DD-PBE0 on HSE06 geometries gives the Mn-vacancy pair ($\mathrm{Mn_{Ga}}$–$\mathrm{Va_{N}}$) in α-gallium nitride (charge +3, spin 2, about Cs symmetry, nucleus: Ga with 4 N at 1.92 to 1.95 Å, 3.26 Å from the atom with the most spin, mean of 2 alike) (remark: the isotropic part lacks core polarization) a ⁶⁹Ga isotropic hyperfine coupling of 18.7 MHz and an anisotropic part (A∥ − a$_{iso}$)/2 of the ⁶⁹Ga hyperfine interaction of 1.42 MHz. r2SCAN on HSE06 geometries gives S on O's site in beta-Ga2O3 (space group C2/m) (charge +3, spin 1/2, on the O site with 3 Ga at a mean 1.91 Å, about C1 symmetry, nucleus: Ga with 5 O at 1.89 to 2.03 Å and 1 S at 2.51 Å, 2.51 Å from the atom with the most spin) (remark: this charge is never the stable one; the isotropic part lacks core polarization; in a test radical the isotropic part was over 25% off the all-electron value) a ⁶⁹Ga isotropic hyperfine coupling of -45.7 MHz and an anisotropic part (A∥ − a$_{iso}$)/2 of the ⁶⁹Ga hyperfine interaction of 3.91 MHz. DD-PBE0 on HSE06 geometries gives the Ga-Ga pair ($\mathrm{Ga_{As}}$–$\mathrm{Ga_{As}}$) in cubic gallium arsenide (charge -1, spin 1/2, about C1 symmetry, nucleus: Ga with 4 Ga at 2.39 to 2.55 Å, part of the defect and with the most spin) (remark: sensitive to the k-mesh; rough, as it's sensitive to the k-mesh; the isotropic part lacks core polarization) a ⁶⁹Ga isotropic hyperfine coupling of -48.3 MHz and an anisotropic part (A∥ − a$_{iso}$)/2 of the ⁶⁹Ga hyperfine interaction of 59.1 MHz. DD-PBE0 on HSE06 geometries predicts that a Pt-on-Ga substitution in zinc-blende gallium phosphide (charge -2, spin 1/2, about Cs symmetry, nucleus: Ga with 4 P at 2.32 to 2.38 Å, 3.72 Å from the atom with the most spin, mean of 3 alike) (remark: the isotropic part lacks core polarization) has a ⁶⁹Ga isotropic hyperfine coupling of 117 MHz and an anisotropic part (A∥ − a$_{iso}$)/2 of the ⁶⁹Ga hyperfine interaction of 5.21 MHz.